DFT results

Within DFT (r2SCAN), HCaOCl (space group P6_3mc, #186) is found to have a ρ of 2.415 g/cm^3, a ⟨d_NN⟩ of 1.737 Å, a unit-cell edge length a of 3.872 Å, a c-axis length of 9.804 Å and an average nearest-neighbor distance around Ca (CN = 3) of 2.332 Å. In the lab, HCaOCl (P63mc) shows a = 3.86, c = 9.9 Å (Cd(OH)Cl type (C27)).